{"compound": "amorphous WO3 slab with a surface OH density of 4.1 per nm², modeling the native oxide on tungsten", "system": "tricarbonyl(1,3-cyclohexadiene)ruthenium adsorbed, cell footprint 1.46 nm²", "method": "HSE06-D3(BJ)//r2SCAN+rVV10", "remark": "not checked against measurements; one patch of a glass that a learned potential made", "molecular adsorption energy (negative if bound) [eV]": -0.95}
{"compound": "bare TiN(100)", "system": "reaction C2F3O2* → CF3* + CO2 at a full inhibitor layer of CF3COOH (bound by CF3COOH → C2O2F3* + ½ H2; 5.6 per nm²), 1.78 nm² cell", "method": "rev-vdW-DF2//r2SCAN+rVV10", "remark": "r2SCAN+rVV10 missed its lab check on layers' densities and losses", "reaction energy excluding product desorption [eV]": 1.94, "reaction energy with products at infinite separation [eV]": 2.18, "desorption energy of the gaseous by-product [eV]": 0.24}
{"compound": "OH-terminated amorphous HfO2 (6.7 OH nm⁻²)", "system": "reaction Si3H8 → SiH(SiH3)2* + H*, cell footprint 1.19 nm²", "method": "r2SCAN+rVV10", "remark": "one patch of a glass that a learned potential made", "d_TS(Si–O) of the bond formed in the reaction [Å]": 1.73, "d_TS(H–Hf) of the bond formed in the reaction [Å]": 1.97, "d_TS(Si–H) of the bond cleaved in the reaction [Å]": 2.20, "lower bound on the saddle-point imaginary frequency [cm-1]": 100}
{"compound": "clean Cu(111) surface", "system": "TiI4 adsorbed on a full inhibitor layer of aniline (bound by aniline → C6H6N* + ½ H2; 5.4 per nm²), 1.48 nm² supercell, gas pressure 10 Pa", "method": "transition-state theory on optB88-vdW//r2SCAN+rVV10", "remark": "not checked against measurements; with estimated vibrations", "log10 of the fractional coverage of physisorbed or chemisorbed intact molecules in equilibrium with the gas at 400 °C, not counting reactions": -9.8}
{"compound": "bare Ir(111)", "system": "reaction Ru(EtCp)2 → Ru(EtCp)* + EtCp* (Ru(EtCp)2 = bis(ethylcyclopentadienyl)ruthenium) at a full inhibitor layer of aniline (bound by aniline → aniline*; 1.3 per nm²), 1.59 nm² cell, gas at 10 Pa", "method": "transition-state theory on rev-vdW-DF2//r2SCAN+rVV10", "remark": "not checked against measurements; from a constrained structure, not a true saddle; the product can fall back, so it assumes a further step that takes 1 s; the top may be a constrained point on the way into the layer; with estimated vibrations", "base-10 logarithm of the per-site net rate in s⁻¹ at 150 °C, assuming no competing reactions": 2.3, "base-10 logarithm of the per-site net rate in s⁻¹ at 250 °C, assuming no competing reactions": 1.1, "base-10 logarithm of the per-site net rate in s⁻¹ at 350 °C, assuming no competing reactions": -1.2}
{"compound": "OH-terminated amorphous SiO2 (4.1 OH nm⁻²)", "system": "reaction O-H* + Ru(PhEt)(Et-chd) → O-Ru(PhEt)(Et-chd·H)* (Ru(PhEt)(Et-chd) = (1-ethyl-1,4-cyclohexadiene)(ethylbenzene)ruthenium) at a full inhibitor layer of trimethoxy(propyl)silane (bound by Si(nPr)(OMe)3 + H* → SiC5H13O2* + CH4O; 2.8 per nm²), 1.45 nm² supercell, gas pressure 10 Pa", "method": "transition-state theory on HSE06-D3(BJ)//r2SCAN+rVV10", "remark": "not checked against measurements; a structure isn't fully relaxed; from a constrained structure, not a true saddle; one patch of a glass that a learned potential made; the slab has a lower form; with estimated vibrations", "log10(k/s⁻¹) from the adsorbed state at 250 °C": -48.8}
{"compound": "bare W(110)", "system": "reaction HfCl4 → HfCl3* + Cl* at a full inhibitor layer of pinacolborane (bound by HBpin → BC6H12O2* + ½ H2; 2.7 per nm²), less one molecule per cell,, 1.48 nm² cell, gas at 10 Pa", "method": "transition-state theory on optB88-vdW//r2SCAN+rVV10", "remark": "not checked against measurements; the inhibitors move aside, over an unknown barrier; with estimated vibrations", "log10(k/s⁻¹) from the adsorbed state at 250 °C": 10.7}
{"compound": "clean Ru(0001) surface", "system": "Si(NCO)4 adsorbed on a full inhibitor layer of (dimethylamino)trimethylsilane (bound by SiMe3(NMe2) → SiC5H14N* + ½ H2; 1.9 per nm²), less one molecule per cell,, cell footprint 1.57 nm²", "method": "transition-state theory on r2SCAN+rVV10", "remark": "not checked against measurements; with estimated vibrations", "activation energy of non-dissociative desorption at 250 °C (Arrhenius) [eV]": 3.74, "log₁₀ of the Arrhenius prefactor for desorption of the intact molecule, in s⁻¹, at 250 °C": 22.9, "common logarithm of k_des in s⁻¹ for the molecularly adsorbed species leaving intact at 150 °C": -21.7, "common logarithm of k_des in s⁻¹ for the molecularly adsorbed species leaving intact at 250 °C": -13.2, "common logarithm of k_des in s⁻¹ for the molecularly adsorbed species leaving intact at 350 °C": -7.4}
{"compound": "clean Mo(110) surface", "system": "reaction [C4H9O3P]H* + MoF6 → [C4H9O3P]MoF5* + HF at a full inhibitor layer of butylphosphonic acid (bound by BuPO3H2 → PC4H10O3* + ½ H2; 5.9 per nm²), less one molecule per cell,, 1.54 nm² supercell, gas pressure 10 Pa", "method": "transition-state theory on optB88-vdW//r2SCAN+rVV10", "remark": "not checked against measurements; each molecule is taken to wait as the bound ion; from a constrained structure, not a true saddle; the adsorbed precursor is ionized, so this holds only at about one per cell; the reference layer relaxed to a lower form; the top may be a constrained point on the way into the layer; with estimated vibrations", "base-10 logarithm of the per-site net rate in s⁻¹ at 250 °C, assuming no competing reactions": -3.6, "base-10 logarithm of the per-site net rate in s⁻¹ at 400 °C, assuming no competing reactions": -0.1, "base-10 logarithm of the per-site net rate in s⁻¹ at 550 °C, assuming no competing reactions": 1.9}
{"compound": "hexagonal-phase La2O3(0001) hydroxylated to 10.0 OH groups/nm²", "system": "HfCl4 adsorbed on a full inhibitor layer of butanethiol (bound by BuSH + OH* → C4H9S* + H2O; 5.8 per nm²), less one molecule per cell,, 1.20 nm² supercell, gas pressure 10 Pa", "method": "transition-state theory on optB88-vdW//r2SCAN+rVV10", "remark": "not checked against measurements; the slab has a lower form; the surface has many forms, and lower ones may exist; with estimated vibrations", "log10 of the fractional coverage of physisorbed or chemisorbed intact molecules in equilibrium with the gas at 250 °C, not counting reactions": -6.2}
{"compound": "β-Si3N4(0001) with 6.0 OH and 6.0 NH per nm², carrying the product of O-H* + Ru(EtCp)(dmpd) → O-Ru(EtCp)* + Hdmpd", "system": "H2 adsorbed, cell footprint 1.50 nm²", "method": "transition-state theory on r2SCAN+rVV10", "remark": "not checked against measurements; includes a rearrangement of the surface; the reference surface relaxed to a lower form; the slab has a lower form", "activation energy of non-dissociative desorption at 250 °C (Arrhenius) [eV]": 0.48, "log₁₀ of the Arrhenius prefactor for desorption of the intact molecule, in s⁻¹, at 250 °C": 15.3, "common logarithm of k_des in s⁻¹ for the molecularly adsorbed species leaving intact at 150 °C": 9.6, "common logarithm of k_des in s⁻¹ for the molecularly adsorbed species leaving intact at 250 °C": 10.7, "common logarithm of k_des in s⁻¹ for the molecularly adsorbed species leaving intact at 350 °C": 11.4, "common logarithm of k_des in s⁻¹ for the molecularly adsorbed species leaving intact at 450 °C": 11.9}
{"compound": "OH-terminated amorphous Al2O3 (7.2 OH nm⁻²)", "system": "MoO2Cl2 adsorbed on a full inhibitor layer of pinacolborane (bound by HBpin + H* → BC6H12O2* + H2; 2.7 per nm²), less one molecule per cell,, cell footprint 1.11 nm²", "method": "r2SCAN+rVV10", "remark": "not checked against measurements; includes a rearrangement of the surface; one patch of a glass that a learned potential made; the slab has a lower form", "molecular adsorption energy (negative if bound) [eV]": -1.48}
{"compound": "wurtzite CoO(0001) with 5.7 bridging OH per nm² (a model of cobalt's native oxide)", "system": "reaction [C2H5O]* + Ru(tmm)(CO)3 → [C2H5O]Ru(tmm)(CO)2* + CO (Ru(tmm)(CO)3 = tricarbonyl(trimethylenemethane)ruthenium) at a full inhibitor layer of ethanol (bound by EtOH + OH* → C2H5O* + H2O; 5.7 per nm²), less one molecule per cell,, 1.40 nm² cell, gas at 10 Pa", "method": "transition-state theory on rev-vdW-DF2//r2SCAN+rVV10", "remark": "not checked against measurements; from a constrained structure, not a true saddle; other bonds change too; this method nearly closes the oxide's gap; with estimated vibrations", "log10(k/s⁻¹) from the adsorbed state at 250 °C": -18.7}
{"compound": "bare Rh(111)", "system": "reaction [C4H9S]* + Ru(EtCp)2 → EtCp* + [C4H9S]Ru(EtCp) (Ru(EtCp)2 = bis(ethylcyclopentadienyl)ruthenium) at a full inhibitor layer of butanethiol (bound by BuSH → C4H9S* + ½ H2; 7.0 per nm²), 0.99 nm² cell, gas at 10 Pa", "method": "transition-state theory on rev-vdW-DF2//r2SCAN+rVV10", "remark": "not checked against measurements; a structure isn't fully relaxed; a surface atom is drawn up, over an unknown barrier; an inhibitor lifts off the surface, over an unknown barrier; from a constrained structure, not a true saddle; its electronic state is in doubt; r2SCAN+rVV10's magnetism here may be an artefact; with estimated vibrations", "log10(k/s⁻¹) from the adsorbed state at 250 °C": -34.3}
{"compound": "bare NiAl(110)", "system": "reaction C4H9S* → C4H9* + S* at a full inhibitor layer of butanethiol (bound by BuSH → C4H9S* + ½ H2; 6.5 per nm²), 0.92 nm² cell", "method": "transition-state theory on optB88-vdW//r2SCAN+rVV10", "remark": "r2SCAN+rVV10 missed its lab check on layers' densities and losses; the product can fall back, so it assumes a further step that takes 1 s; the products may lie far above their lowest places; with estimated vibrations", "base-10 logarithm of the per-site net rate in s⁻¹ at 150 °C, assuming no competing reactions": -6.0, "base-10 logarithm of the per-site net rate in s⁻¹ at 250 °C, assuming no competing reactions": -4.9, "base-10 logarithm of the per-site net rate in s⁻¹ at 350 °C, assuming no competing reactions": -4.2, "base-10 logarithm of the per-site net rate in s⁻¹ at 450 °C, assuming no competing reactions": -3.7}
{"compound": "Si0.5Ge0.5(100) carrying OH on the Si and H on the Ge of each dimer, alternately on either side of the row", "system": "reaction O-[C3H9Si]* + Ru(EtCp)2 → O-Ru(EtCp)* + [C3H9Si]EtCp (Ru(EtCp)2 = bis(ethylcyclopentadienyl)ruthenium) at a full inhibitor layer of (dimethylamino)trimethylsilane (bound by SiMe3(NMe2) + H* → SiC3H9* + C2H7N; 3.3 per nm²), less one molecule per cell,, 1.22 nm² supercell, gas pressure 10 Pa", "method": "transition-state theory on rev-vdW-DF2//r2SCAN+rVV10", "remark": "not checked against measurements; from a constrained structure, not a true saddle; one random arrangement of the alloy; with estimated vibrations", "log10(k/s⁻¹) from the adsorbed state at 250 °C": -37.3}